{"formula": "bare β-Si3N4(0001)", "case": "C atom (bonded to 3 H and Al) of intact adsorbed AlMe3, coverage 0.67 per nm²", "xc": "r2SCAN+rVV10", "remark": "the surface is metastable, as it has a lower form; at best metastable, as a reacted form is lower", "bond distance R(C–H) [Å]": 1.09, "bond distance R(C–Al) [Å]": 1.92, "vertical distance above the highest heavy atom of the adsorbate-free surface [Å]": 3.5}
{"formula": "isolated neutral F–Ti diatomic system", "case": "lowest-lying state found, measured from the free-atom dissociation limit", "xc": "scalar-relativistic r2SCAN", "remark": "not checked against measurements; r2SCAN's free Ti atom has a configuration that isn't the lowest in CCSD(T)", "energy relative to the separated atoms at R = 0.7 Å [eV]": 136.2, "energy relative to the separated atoms at R = 0.8 Å [eV]": 78.05, "energy relative to the separated atoms at R = 0.9 Å [eV]": 46.20, "energy relative to the separated atoms at R = 1 Å [eV]": 27.17, "energy relative to the separated atoms at R = 1.1 Å [eV]": 14.72, "energy relative to the separated atoms at R = 1.2 Å [eV]": 6.319}
{"formula": "amorphous 5:1:6 indium-gallium-zinc oxide", "case": "O atom (neighbours Ga at 1.82 Å (which has 4 O), Zn at 1.90 Å (4 O), In at 2.16 Å (5 O); 2.71 Å from the defect) at interstitial H (charge -1; as H on metal; nearest metals Zn at 1.7 Å, Zn at 1.7 Å, Ga at 2.8 Å, Zn at 3.0 Å and In at 3.1 Å)", "xc": "r2SCAN ΔSCF", "remark": "not checked against measurements; a learned potential made the glass; usually not the lowest form at this charge; without the cell's charged background, about 0.2 eV higher per unit of positive charge", "O 1s core-level shift (CLS) from the mean O binding energy in the pristine film [eV]": -0.25}
{"formula": "the gas-phase reaction [La(OMe)3]2 → 2 La(OMe)3", "xc": "a collision-limit estimate on PBE0-D3(BJ)", "remark": "not checked against measurements", "upper bound on log10(k∞/s⁻¹) at 200 °C": -2.6, "upper bound on log10(k∞/s⁻¹) at 300 °C": 1.3, "upper bound on log10(k∞/s⁻¹) at 400 °C": 3.9}
{"formula": "pristine NiSi(010) in the Pnma setting with b as the smallest lattice parameter", "case": "surface Ni atom (bonded to 5 Si, and to Ga of the adsorbate; 0.1 Å below the adsorbate-free surface's top heavy atom) beside reacted GaEt3 (split into C2H5Ga (on Ni) and 2 × C2H5 (on Si)), surface concentration Γ = 0.89 nm⁻²", "xc": "r2SCAN ΔSCF on r2SCAN+rVV10 geometries", "remark": "its lab check passed, but had no case like this; the thin slab distorts; the surface is metastable, as it has a lower form; other products may be lower", "binding energy offset of the nickel 2p3/2 photoemission peak from the substrate's own peak [eV]": -0.47, "initial-state contribution to the substrate-referenced nickel 2p3/2 binding-energy shift [eV]": -0.42, "ΔBE_final(Ni 2p3/2) vs. substrate peak [eV]": -0.05}
{"formula": "clean Ru(0001) surface", "case": "reaction Hf(OtBu)4 → Hf(OtBu)3* + OtBu* (Hf(OtBu)4 = tetrakis(tert-butoxo)hafnium) at a full inhibitor layer of 3-hexyne (bound by hexyne → C6H9* + ½ H2; 3.2 per nm²), less one molecule per cell,, 1.57 nm² supercell, gas pressure 10 Pa", "xc": "transition-state theory on r2SCAN+rVV10", "remark": "not checked against measurements; from a constrained structure, not a true saddle; the inhibitors move aside, over an unknown barrier; with estimated vibrations", "log10 of the attempt frequency for reaction from the adsorbed state in s⁻¹ at 250 °C": 11.8, "base-10 logarithm of the unimolecular rate constant from the adsorbed state in s⁻¹ at 250 °C": -17.3}
{"formula": "amorphous InGaZnO4 of low density (5.53 g/cm³)", "case": "10 O atoms (those within 4 Å of the defect) at an O vacancy holding one H (charge +1; as H on metal; the missing O was bonded to 1 In, 1 Ga and 2 Zn; nearest metals Ga at 1.9 Å, Zn at 2.0 Å, In at 2.3 Å, Zn at 2.6 Å and Ga at 3.5 Å)", "xc": "DFT-r2SCAN", "remark": "not checked against measurements; a learned potential made the glass; without the cell's charged background, about 0.2 eV higher per unit of positive charge", "initial-state contribution to the mean oxygen 1s binding-energy shift from the same atoms in the absence of the defect [eV]": 0.23}
{"formula": "F_O defect in a-In-Zn-O (In/Zn = 1/5)", "case": "O site originally coordinated by four Zn atoms at 1.93, 1.99, 2.04 and 2.07 Å", "xc": "DFT-r2SCAN", "remark": "a learned potential made the glass; not checked against measurements; one site in one model", "reaction energy for filling the oxygen vacancy with ½F2 (charge state 0 → +1, Fermi level at the CBM, negative if favorable) [eV]": -5.23, "reaction energy for filling the oxygen vacancy with ½F2 (charge state +2 → +1, Fermi level at the CBM, negative if favorable) [eV]": -3.99}